Formula & Space group & Case & Method & Remark & Result & experimental value \\
\hline
BiCuO$_2$ & Immm & - & HSE06 hybrid DFT & - & theoretical lowest direct bandgap 1.709 eV & - \\
Sb$_2$S$_3$ (antimony trisulfide) & C2/m & - & HSE06 hybrid DFT & - & theoretical bandgap energy 1.7 eV & Sb2S3 (orthorhombic, Pnma): band gap 1.72 eV (298 K, direct) \\
PbHfBa$_2$O$_6$ & P4/mmm & +3% equibiaxial strain in (001) & DFT (PBE) & - & atomic volume 16 Å3/atom & - \\
TaNb$_2$ZrSi$_8$ & C222 & +3.6% equibiaxial strain in (001) & r2SCAN meta-GGA & - & theoretical bandgap energy 0.0 eV & - \\
marcasite-type iron diselenide & - & +2.4% uniaxial deformation along [010], cell otherwise fixed & DFT (PBE) & doubtful & strain energy 7.966 meV per atom; uniaxial normal stress (compression negative) 6.214 GPa & - \\
GePbC$_2$ & P-6m2 & - & DFT-LDA & without LO-TO splitting & maximum zone-center phonon frequency (no LO-TO splitting) 792 cm⁻¹ & - \\
Mo$_2$W & Fmmm & +1.5% (001) biaxial strain, out-of-plane dimension fixed & SevenNet-l3i5 (machine-learned potential) & without LO-TO splitting & maximum zone-center phonon frequency (no LO-TO splitting) 208 cm⁻¹ & - \\
FeCo & Pm-3m & uniaxial [111] strain of +1% & DFT (PBEsol) & - & lattice parameter a 2.802 angstrom; crystallographic density D$_x$ 8.661 g/cm3; mean nearest-neighbor separation 2.420 angstrom; shortest Co–neighbor distance in the first coordination shell 2.420 angstrom; longest Co bond length in the first coordination shell 2.447 angstrom; mean ε$_{trans}$ -0.224 % & unstrained FeCo (wairauite, Pm-3m): density 8.23 g/cm³ (calculated from X-ray cell); unstrained FeCo (CsCl type (B2), Pm-3m): a = 2.855 Å \\